DFT results

| formula | system | method | remark | estimated outward kinetic energy Ek retained by the copper atom after ejection by a recoil of 5.27 eV [eV] | estimated outward kinetic energy Ek retained by the copper atom after ejection by a recoil of 5.56 eV [eV] | estimated outward kinetic energy Ek retained by the copper atom after ejection by a recoil of 5.925 eV [eV] | estimated residual outward kinetic energy of CuH after escape, for a recoil energy of 7.286 eV [eV] |
|---|---|---|---|---|---|---|---|
| initially clean Cu(111) with 9.1 H atoms added per nm² | recoil ejection of Cu from the surface, kick along the outward normal to Cu, 9 Cu-Cu and 2 Cu-H bonds to the surface, 0.93 Å below the highest atom, 0.66 nm² cell at 0 K | r²SCAN molecular dynamics | not checked against measurements | 0.05 | 0.29 | 0.57 | 1.77 |